Computed values

Compound	Space group	Case	Method	Remark	Result
C-doped Σ5 (310)[001] symmetric tilt grain boundary of bcc Ta	-	1.04 nm² per solute atom	RPBE	only its sign in r2SCAN was checked against measurements; the cut leaves faces that lie above the crystal's plain ones	Rice-Wang ΔW$_{sep}$ per solute, most favorable free-surface site on either side of the fracture (< 0 embrittling) 0.20 eV
hafnium zirconate (HfZrO$_4$)	Cmmm	In at the Hf position, best-case growth conditions for incorporation, μ_In = -2.98 eV and μ_Hf = -9.21 eV with the elemental standard states as zero	r²SCAN with HSE06 band edges	the host itself is unstable; the chemical potentials are unsure; not checked against measurements	formation energy (charge +1, Fermi level at VBM) 1.74 eV